formula, symmetry, case, functional, computed electronic gap between occupied and empty levels [eV]
orthorhombic AgAlSnSe₄, Imma, "Sb-for-Se substitution (next to 1 Ag, 2 Al and 1 Sn), sublattice concentration 1/16", SCAN, 0.000